Simulation summary

Compound, System, Method, Remark, Final-state (screening) part of the Zn 2p3/2 shift (relative to the substrate's own line) [eV]
"hydroxylated wurtzite ZnO(0001), with 5.6 bridging OH per nm²", "surface Zn atom (bonded to 3 O, and to O of the adsorbate; 1.2 Å below the adsorbate-free surface's top heavy atom) beside reacted EtOH (split into C2H5O (on Zn) and H (on O)), coverage 0.92 per nm²", r2SCAN ΔSCF on r2SCAN+rVV10 geometries, the slab has an unscreened polarization field; other products may be lower, 0.18